Computed values

PBE0-D3(BJ)//ωB97X-D3(BJ) gives gaseous TaMeCl2⁻ (doublet, anion of: dichloro(methyl)tantalum) (remark: a ground state's spin is unsure) an electronic energy difference E(quartet) − E(doublet) of -0.12 eV.
ωB97M-V/C-PCM//B3LYP-D4 gives hydrolytic Si–O scission aided by H3PO4(aq) in the Si(OSiH3)2(CH3)-OSiH3 cluster representing a low-k SiCOH dielectric (with 3 extra explicit water molecules and 1 M etchant, via an associative route) (remark: this method missed its lab check) a complexation free energy at 25 °C (reactant complex minus separated reactants) of 32.6 kJ mol⁻¹, a ΔGIM relative to the sum of the isolated reactants (adduct intermediate, T = 25 °C) of 114.7 kJ mol⁻¹, a G_rel of the second TS (Si–O bond rupture with 2 H transfers, 25 °C, isolated reactants = 0) of 117.5 kJ mol⁻¹ and a G_rel of the product complex (25 °C, reference: infinitely separated reactants) of 38.1 kJ mol⁻¹.
r2SCAN with HSE06 band edges gives a Ta-for-Al substitution in wurtzite aluminum nitride (space group P6_3mc, hexagonal) (dopant-favourable growth limit, (Δμ_Ta, Δμ_Al) = (-0.38, -0.94) eV with respect to the elements) (remark: not checked against measurements) a defect formation energy ΔHD,q (q = +2, EF = EV) of -3.52 eV, a defect formation energy ΔHD,q (q = +1, EF = EV) of -0.08 eV, a defect formation energy ΔHD,q (q = 0, EF = EV) of 4.04 eV, a defect formation energy ΔHD,q (q = -1, EF = EV) of 9.31 eV, a defect formation energy ΔHD,q (q = -2, EF = EV) of 15.10 eV and a defect formation enthalpy with the Fermi energy at midgap of 2.08 eV.
HSE06 ΔSCF on r2SCAN geometries gives an O atom (neighbours Ga at 1.85 Å (which has 4 O), Ga at 1.99 Å (4 O), Zn at 1.99 Å (4 O), In at 2.37 Å (5 O); 2.45 Å from the defect) at an O vacancy (charge 0; the missing O was bonded to 2 In and 1 Ga; nearest metals In at 1.6 Å, Ga at 1.9 Å, In at 2.0 Å, Ga at 3.2 Å and Ga at 3.2 Å) in amorphous In-Ga-Zn oxide (In:Ga:Zn = 1:3:2) (remark: not checked against measurements; a learned potential made the glass) a ΔEB(O 1s) with respect to the pristine-film O average of 0.31 eV.
optB88-vdW//rev-vdW-DF2 predicts that SiHOC(CH3)(CHC(CH3)(O))* → acac* + SiH* on the Si-terminated IrSi(011) surface (b < a < c) (acac: acetylacetonate) (remark: the same calculation in rev-vdW-DF2 missed its lab check; a much lower path may exist) has an activation energy from the adsorbed reactant of 1.27 eV.
HSE gives a B-for-Si substitution in β-silicon nitride (charge 0, spin 1/2, about Cs symmetry, nucleus: B with 4 N at 1.57 to 1.74 Å, part of the defect, 1.74 Å from the atom with the most spin) (remark: in a test radical the isotropic part was over 25% off the all-electron value) an isotropic ¹¹B hyperfine coupling constant of -13.3 MHz and an axial part b of the boron-11 hyperfine tensor (where A∥ = a + 2b) of 1.63 MHz.
r2SCAN ΔSCF on r2SCAN+rVV10 geometries predicts that a surface Hf atom (bonded to 4 F and 4 O; 2.3 Å below the adsorbate-free surface's top heavy atom) beside intact adsorbed EtOH on fluorinated m-HfO2(-111) slab with 18.3 F atoms per nm² of surface (adsorption density 0.76 nm⁻²) (remark: its lab check passed, but had no case like this; the surface is metastable, as it has a lower form; a bond of the surface opens; less sure for a transition metal in a compound) has a Hf 4f7/2 chemical shift referenced to the substrate's own Hf 4f7/2 line of 1.05 eV, a Hf 4f7/2 CLS in the initial-state approximation, relative to the substrate peak of 0.75 eV and a screening component of the substrate-referenced hafnium 4f7/2 binding-energy shift of 0.30 eV.
HSE gives Ta in an interstitial position in β-molybdenum disilicide (space group P6_222, hexagonal) (Δμi = 0 for all elements, relative to the elemental phases) (remark: an unsure finite-size correction; a lower state may be missing; the guest may have taken a host atom's site; a hybrid suits this metal reservoir poorly; not checked against measurements) a defect formation enthalpy with the Fermi energy at midgap of 8.49 eV, a favoured charge state with the Fermi energy at the middle of the band gap of -1 e, a defect formation energy ΔHD,q (q = +1, EF = EV) of 8.25 eV and a defect formation energy ΔHD,q (q = -1, EF = EV) of 8.76 eV.